DFT results

When the reaction Zr(NMe2)4 → C8H23N4Zr* + H* (by C-H scission; Zr(NMe2)4 = tetrakis(dimethylamido)zirconium) at a full inhibitor layer of acetic acid (bound by AcOH → C2H3O2* + ½ H2; 6.7 per nm²), less one molecule per cell, on bare Cu(111) (1.48 nm² cell, gas at 10 Pa) is calculated with transition-state theory on optB88-vdW//r²SCAN+rVV10 (remark: not checked against measurements; an unconfirmed saddle; assumes that the H is carried off; the inhibitors move aside, over an unknown barrier; with estimated vibrations), the log10 of the net turnover frequency in s⁻¹ at 150 °C, neglecting competing reactions is 2.8, the log10 of the net turnover frequency in s⁻¹ at 250 °C, neglecting competing reactions is 1.4 and the log10 of the net turnover frequency in s⁻¹ at 350 °C, neglecting competing reactions is 0.5. We ran transition-state theory on rev-vdW-DF2//r²SCAN+rVV10 on the reaction Ru(dmbd)(CO)3 → Ru(dmbd)(CO)2* + CO (Ru(dmbd)(CO)3 = tricarbonyl(2,3-dimethylbutadiene)ruthenium) at a full inhibitor layer of acetylacetone (enol) (bound by Hacac + NH2* → C5H7O2* + NH3; 3.4 per nm²) on amorphous Si3N4 with 4.3 NH2 and 4.3 NH per 100 Å² of surface (surface cell area 1.16 nm², p = 10 Pa) (remark: not checked against measurements; a structure isn't fully relaxed; from a constrained structure, not a true saddle; its edge-sharing tetrahedra may be unusually reactive; one patch of a glass that a learned potential made; the final products' energy is unknown; the slab has a lower form; with estimated vibrations) and found that its log10 of the net turnover frequency in s⁻¹ at 150 °C, neglecting competing reactions is -87.6, its log10 of the net turnover frequency in s⁻¹ at 250 °C, neglecting competing reactions is -70.9 and its log10 of the net turnover frequency in s⁻¹ at 350 °C, neglecting competing reactions is -59.6. We ran transition-state theory on ωB97M-V//r²SCAN+rVV10 on the reaction O-H* + SiMe2(NMe2)2 → O-SiMe2(NMe2)* + HNMe2 (SiMe2(NMe2)2 = bis(dimethylamino)dimethylsilane) on methylated amorphous SiO2 with 2.8 × 10¹⁴ Si-CH3/cm² and 1.4 × 10¹⁴ OH/cm² (SiOCH model) (surface cell area 1.45 nm², p = 10 Pa) (remark: r2SCAN+rVV10 missed its lab check on sticking probabilities; one patch of a glass that a learned potential made; the slab may have a lower form) and found that its log10 of the net turnover frequency in s⁻¹ at 150 °C, neglecting competing reactions is 0.1, its log10 of the net turnover frequency in s⁻¹ at 250 °C, neglecting competing reactions is -0.5, its log10 of the net turnover frequency in s⁻¹ at 350 °C, neglecting competing reactions is -0.9 and its log10 of the net turnover frequency in s⁻¹ at 450 °C, neglecting competing reactions is -1.2. We ran transition-state theory on r²SCAN+rVV10 on the reaction HfI4 → HfI3* + I* at a full inhibitor layer of butylphosphonic acid (bound by BuPO3H2 → PC4H10O3* + ½ H2; 5.4 per nm²), less one molecule per cell, on clean W(110) (surface cell area 1.48 nm², p = 10 Pa) (remark: not checked against measurements; from a constrained structure, not a true saddle; the inhibitors move aside, over an unknown barrier; the product can fall back, so it assumes a further step that takes 1 s; the reference layer relaxed to a lower form; the top may be a constrained point on the way into the layer; with estimated vibrations) and found that its log10 of the net turnover frequency in s⁻¹ at 150 °C, neglecting competing reactions is -20.1, its log10 of the net turnover frequency in s⁻¹ at 250 °C, neglecting competing reactions is -19.0 and its log10 of the net turnover frequency in s⁻¹ at 350 °C, neglecting competing reactions is -18.2. We ran transition-state theory on HSE06-D3(BJ)//r²SCAN+rVV10 on the reaction Ru(dmbd)(CO)2* + H2 → Ru(dmbd)(CO)(H2)* + CO on amorphous HfO2 with 6.7 OH per nm², carrying the product of Ru(dmbd)(CO)3 → Ru(dmbd)(CO)2* + CO (1.19 nm² cell, gas at 10 Pa) (remark: not checked against measurements; a higher saddle may lie on the way; one patch of a glass that a learned potential made; the ligand could probably leave far faster unaided; the precursor's own reaction is doubtful; the saddle covers only part of the step; with estimated vibrations) and found that its log10 of the net turnover frequency in s⁻¹ at 150 °C, neglecting competing reactions is -11.2, its log10 of the net turnover frequency in s⁻¹ at 250 °C, neglecting competing reactions is -8.0, its log10 of the net turnover frequency in s⁻¹ at 350 °C, neglecting competing reactions is -5.8 and its log10 of the net turnover frequency in s⁻¹ at 450 °C, neglecting competing reactions is -4.2. When the reaction Mo(CO)6 → Mo(CO)5* + CO* at a full inhibitor layer of pivalic acid (bound by tBuCOOH → C5H9O* + O* + ½ H2; 2.6 per nm²) on clean Mo(110) (surface cell area 1.54 nm², p = 10 Pa) is calculated with transition-state theory on r²SCAN+rVV10 (remark: not checked against measurements; with estimated vibrations), the log10 of the net turnover frequency in s⁻¹ at 150 °C, neglecting competing reactions is -28.0, the log10 of the net turnover frequency in s⁻¹ at 250 °C, neglecting competing reactions is -23.4 and the log10 of the net turnover frequency in s⁻¹ at 350 °C, neglecting competing reactions is -20.2. We ran transition-state theory on rev-vdW-DF2//r²SCAN+rVV10 on the reaction CH3S* → CH3* + S* at a full inhibitor layer of methanethiol (bound by MeSH → CH3S* + ½ H2; 6.3 per nm²) on bare Ru(0001) (1.57 nm² cell) (remark: r2SCAN+rVV10 missed its lab check on layers' densities and losses; the product can fall back, so it assumes a further step that takes 1 s; the products may lie far above their lowest places) and found that its log10 of the net turnover frequency in s⁻¹ at 150 °C, neglecting competing reactions is 0.2, its log10 of the net turnover frequency in s⁻¹ at 250 °C, neglecting competing reactions is 0.2, its log10 of the net turnover frequency in s⁻¹ at 350 °C, neglecting competing reactions is 0.1 and its log10 of the net turnover frequency in s⁻¹ at 450 °C, neglecting competing reactions is 0.1. When the reaction O-H* + MoCl5 → O-MoCl4* + HCl at a full inhibitor layer of ethanethiol (bound by EtSH + OH* → C2H5S* + H2O; 4.5 per nm²) on amorphous Al2O3 with 7.2 OH/nm² (surface cell area 1.11 nm², p = 10 Pa) is calculated with transition-state theory on r²SCAN+rVV10 (remark: not checked against measurements; an unconfirmed saddle; one patch of a glass that a learned potential made; the slab has a lower form; with estimated vibrations), the log10 of the net turnover frequency in s⁻¹ at 250 °C, neglecting competing reactions is -11.9, the log10 of the net turnover frequency in s⁻¹ at 400 °C, neglecting competing reactions is -9.7 and the log10 of the net turnover frequency in s⁻¹ at 550 °C, neglecting competing reactions is -8.4. When the reaction pyridine → C5H4N* + H* (by C-H scission, on the surface's metal atoms) on TiN(100) (clean surface) (surface cell area 1.16 nm², p = 10 Pa) is calculated with transition-state theory on optB88-vdW//r²SCAN+rVV10 (remark: r2SCAN+rVV10 missed its lab check on sticking probabilities; assumes that the H is carried off; its electronic state is in doubt), the log10 of the net turnover frequency in s⁻¹ at 150 °C, neglecting competing reactions is 0.3, the log10 of the net turnover frequency in s⁻¹ at 250 °C, neglecting competing reactions is 0.3, the log10 of the net turnover frequency in s⁻¹ at 350 °C, neglecting competing reactions is 0.3 and the log10 of the net turnover frequency in s⁻¹ at 450 °C, neglecting competing reactions is 0.3. We ran transition-state theory on r²SCAN+rVV10 on the reaction MoCl5 → MoCl4* + Cl* at a full inhibitor layer of bis(dimethylamino)dimethylsilane (bound by SiMe2(NMe2)2 + H* → SiC4H12N* + C2H7N; 2.0 per nm²) on amorphous TiO2 with 4.1 OH/nm² (surface cell area 1.46 nm², p = 10 Pa) (remark: not checked against measurements; in the adsorbed product the ligand only bridges to the surface; one patch of a glass that a learned potential made; the adsorbed precursor is ionized, so this holds only at about one per cell; the product can fall back, so it assumes a further step that takes 1 s; with estimated vibrations) and found that its log10 of the net turnover frequency in s⁻¹ at 250 °C, neglecting competing reactions is -6.7, its log10 of the net turnover frequency in s⁻¹ at 400 °C, neglecting competing reactions is -8.3 and its log10 of the net turnover frequency in s⁻¹ at 550 °C, neglecting competing reactions is -9.4. We ran transition-state theory on optB88-vdW//r²SCAN+rVV10 on the reaction [C2H3O2]* + MoO2Cl2 → Cl* + [C2H3O2]MoO2Cl* at a full inhibitor layer of acetic acid (bound by AcOH → C2H3O2* + ½ H2; 6.8 per nm²), less one molecule per cell, on clean Co(0001) (surface cell area 1.47 nm², p = 10 Pa) (remark: not checked against measurements; a lower path may exist; from a constrained structure, not a true saddle; the product can fall back, so it assumes a further step that takes 1 s; the top may be a constrained point on the way into the layer; with estimated vibrations) and found that its log10 of the net turnover frequency in s⁻¹ at 250 °C, neglecting competing reactions is 0.8, its log10 of the net turnover frequency in s⁻¹ at 400 °C, neglecting competing reactions is -2.3 and its log10 of the net turnover frequency in s⁻¹ at 550 °C, neglecting competing reactions is -4.3.